First-principles data

Q: What does DD-PBE0 on HSE06 geometries give for the arsenic vacancy in GaAs (charge 0, spin 1/2, about Cs symmetry, nucleus: As with 4 Ga at 2.44 to 2.51 Å, 5.99 Å from the atom with the most spin, mean of 2 alike) (remark: this charge is never the stable one)?
A: The arsenic-75 quadrupolar coupling constant C_Q is -23.2 MHz and the net unpaired spin inside the atomic Voronoi polyhedron is 0.025 electrons.